Simulation summary

Crystal & Symmetry & Case & Theory & Remark & Result & observed \\
\hline
C1 Sb3 Zr5 & P6₃/mcm & - & r2SCAN meta-GGA & - & plasma frequency 2.2 eV; rms Fermi velocity √⟨v_F²⟩ 0.24 ×10⁶ m/s; ω_log 17 meV; Allen–Dynes root-mean-square phonon frequency ω_2 24 meV; λ⟨ω²⟩ 420 meV²; phonon energy ħω where cumulative λ(ω) reaches λ/2 15 meV & - \\
half-Heusler VCoSn & - & - & r2SCAN meta-GGA & signs depend on the cell's orientation & ionic part of the EO coefficient r41 -1.00 pm/V & - \\
Ca2 In1 Ir1 O6 & P2₁/c & - & PBEsol+U & - & highest polar LO phonon frequency 682 cm-1 & - \\
ZnTi4N3 & P63/mmc & - & r2SCAN meta-GGA & - & high-energy cut-off of the phonon spectrum 76 meV & - \\
As1 Bi1 O5 Sr1 & P1̄ & 300 K & r2SCAN meta-GGA & - & 50% quantile of the κ_L-weighted phonon frequency distribution for a 100 nm grain size 46 cm-1; 90% quantile of the κ_L-weighted phonon frequency distribution for a 100 nm grain size 235 cm-1 & - \\
Cu2ScAlO4 & P-3m1 & - & r2SCAN meta-GGA & - & clamped-ion dielectric permittivity ε(∞) 5.39; phonon contribution to the static permittivity 5.36; index of refraction 2.32; Δn 0.261; below-bandgap Fresnel reflectance 0.158; clamped-ion polarisability 12.8 Å³ per formula unit & - \\
In1 O4 Sb1 & P2₁/c & - & r2SCAN meta-GGA & - & In RMS displacement per axis at 0 K 0.033 Å; Sb RMS displacement per axis at 0 K 0.028 Å; O RMS displacement per axis at 0 K 0.054 Å & - \\
Mn2 Sb2 Sr1 & P3̄m1 & - & r2SCAN+rVV10 & - & mean force-constant self-term for Sr 65 N/m; mean force-constant self-term for Mn 81 N/m; mean force-constant self-term for Sb 110 N/m & - \\
beta-ZrMo₂O₈ & - & 600 K & r2SCAN meta-GGA & - & lattice contribution to the thermal conductivity parallel to a 1.6 W m⁻¹ K⁻¹; lattice thermal conductivity along [010] 1.3 W m⁻¹ K⁻¹; c-axis phonon thermal conductivity k_ph 1.6 W m⁻¹ K⁻¹ & - \\
Cu2 S2 Se2 Si1 Zn1 & C2 & holes & r2SCAN + spin-orbit coupling & - & Seebeck coefficient α for a doping density of 1e+18/cm³ at 600 K 698 uV/K; Seebeck coefficient α for a doping density of 1e+19/cm³ at 600 K 500 uV/K; Seebeck coefficient α for a doping density of 1e+20/cm³ at 600 K 309 uV/K; Seebeck coefficient α for a doping density of 1e+21/cm³ at 600 K 154 uV/K & - \\
CoMn2TiO6 & R3 & - & r2SCAN+U & - & Co RMS displacement per axis at 298 K 0.071 Å; Mn RMS displacement per axis at 298 K 0.066 Å; Ti RMS displacement per axis at 298 K 0.064 Å; O RMS displacement per axis at 298 K 0.074 Å & - \\
Li7Ge2 & Cmmm & - & r2SCAN + spin-orbit coupling & The undoped crystal's own electrons and holes change the coefficient by 10 μV/K or more up to 10²¹ per cm³ at 300 K, up to 10²¹ at 600 K and up to 10²¹ at 900 K, and the second set's often at heavier doping and lower temperature too. Those values, of which some even have their sign reversed, hang on the overlap, and on giving electrons and holes the same relaxation time. r2SCAN can close a real gap. HSE06 gives these bands no gap & intrinsic S_cc(300 K) -1 uV/K; intrinsic S_cc(600 K) -2 uV/K; intrinsic S_cc(900 K) -1 uV/K & - \\
NaGe2N3 & Cmc21 & - & r2SCAN meta-GGA & signs depend on the cell's orientation & linear EO (Pockels) coefficient r13 -0.74 pm/V; linear EO (Pockels) coefficient r23 -0.73 pm/V; linear EO (Pockels) coefficient r33 0.66 pm/V; linear EO (Pockels) coefficient r51 -0.64 pm/V; linear EO (Pockels) coefficient r42 -0.38 pm/V & - \\
CaCuGeO₄·H₂O & P2₁/c & - & r2SCAN meta-GGA & - & Ca a-axis RMS displacement at 298 K 0.086 Å; square root of the b-axis mean-square displacement of Ca at 298 K 0.080 Å; square root of the c-axis mean-square displacement (MSD) of Ca at 298 K 0.079 Å; Cu a-axis RMS displacement at 298 K 0.083 Å; square root of the b-axis mean-square displacement of Cu at 298 K 0.075 Å; square root of the c-axis mean-square displacement (MSD) of Cu at 298 K 0.082 Å & - \\
In1 La1 O6 Te1 & P312 & holes & HSE06 + spin-orbit coupling & - & Seebeck coefficient α for a doping density of 1e+18/cm³ at 900 K 871 uV/K; Seebeck coefficient α for a doping density of 1e+19/cm³ at 900 K 672 uV/K; Seebeck coefficient α for a doping density of 1e+20/cm³ at 900 K 474 uV/K; Seebeck coefficient α for a doping density of 1e+21/cm³ at 900 K 276 uV/K & - \\
Al1 Ga1 Mn1 Se4 & I4̄ & - & r2SCAN+rVV10 and HSE06 & - & frequency ω of the strongest infrared-active mode 365 cm-1; intensity of the strongest infrared line 520 km/mol; total integrated IR intensity 1710 km/mol; highest polar LO phonon frequency 385 cm-1 & - \\
F6 Na1 Sb1 & Fm3̄m & - & r2SCAN meta-GGA & - & formation energy from the elements -2.7 eV/atom & formation enthalpy = -2060 kJ/mol, or -2.669 eV/atom (298 K) \\
perovskite CaMoO₃ & - & O 1s level & HSE06 hybrid DFT & - & binding energy below the valence band edge 528.75 eV & - \\
hexagonal BaAl2O4 & P63 & - & HSE06 hybrid DFT & - & clamped-ion dielectric permittivity ε(∞) 2.78; index of refraction 1.67; Δn 0.001; below-bandgap Fresnel reflectance 0.062; clamped-ion polarisability 9.24 Å³ per formula unit & - \\
Na1 P2 S6 Sc1 & Fdd2 & - & r2SCAN meta-GGA & without LO-TO splitting & highest-frequency Γ mode without LO–TO splitting 615 cm-1 & - \\
Al1 In7 P8 & F4̄3m & - & r2SCAN+rVV10 & - & specific heat (300 K) 0.332 J/g·K & - \\
P2 Sb2 Ti3 Zr1 & P3m1 & - & PBEsol + spin-orbit coupling & - & phonon energy at which the cumulative resistivity at 77 K reaches 50% of its total 19 meV & - \\
In3 Te4 & R3̄m & - & PBEsol + spin-orbit coupling & - & resistivity ρ_a at room temperature 44 μΩ-cm; electrical resistivity along the c axis at room temperature 94 μΩ-cm & - \\
LaCuS2 & P21/c & - & r2SCAN meta-GGA & without LO-TO splitting & highest-frequency Γ mode without LO–TO splitting 300 cm-1 & - \\
ScSe2 & C2/m & - & HSE06 + spin-orbit coupling & - & thermopower of the undoped material at 900 K assuming DOS-proportional scattering -608 uV/K & - \\
Cu1 N2 O6 & P1̄ & 300 K & r2SCAN+rVV10 & - & median phonon group velocity (heat-carrying modes, κ_max direction) 2.8 km/s; median relaxation time of heat-carrying phonons along the highest-κ direction 4.2 ps & - \\
C1 O3 Tl2 & C2/m & holes & r2SCAN + spin-orbit coupling & - & Seebeck coefficient α for a doping density of 1e+18/cm³ at room temperature 645 uV/K; Seebeck coefficient α for a doping density of 1e+19/cm³ at room temperature 448 uV/K; Seebeck coefficient α for a doping density of 1e+20/cm³ at room temperature 255 uV/K; Seebeck coefficient α for a doping density of 1e+21/cm³ at room temperature 90 uV/K & - \\
α-RbN₃ & - & - & r2SCAN meta-GGA & - & Rb RMS displacement per axis at 298 K 0.154 Å; N RMS displacement per axis at 298 K 0.168 Å & - \\
kusachiite (Bi₂CuO₄) & - & - & r2SCAN meta-GGA & - & percent a-axis strain at 1% volumetric strain 0.33; percent change in lattice parameter c per 1% change in volume 0.35 & - \\
cubic Rb₂Se & - & n-type conduction & HSE06 + spin-orbit coupling & - & maximum power factor divided by relaxation time at room temperature 2.4 ×10¹⁰ W/(m K² s); maximum power factor divided by relaxation time at 600 K 6.6 ×10¹⁰ W/(m K² s); maximum power factor divided by relaxation time at 900 K 12 ×10¹⁰ W/(m K² s) & - \\
Cl4 Ga1 Na1 & P2₁2₁2₁ & holes & r2SCAN + spin-orbit coupling & The holes are so heavy that they may hop rather than move in bands, which the calculation assumes & Seebeck coefficient α for a doping density of 1e+18/cm³ at 600 K 810 uV/K; Seebeck coefficient α for a doping density of 1e+19/cm³ at 600 K 611 uV/K; Seebeck coefficient α for a doping density of 1e+20/cm³ at 600 K 413 uV/K; Seebeck coefficient α for a doping density of 1e+21/cm³ at 600 K 218 uV/K & - \\
Se1 Te4 Zn5 & P3m1 & - & r2SCAN+rVV10 & - & specific heat capacity at constant volume c_V (T = 298 K) 0.261 J/g·K & - \\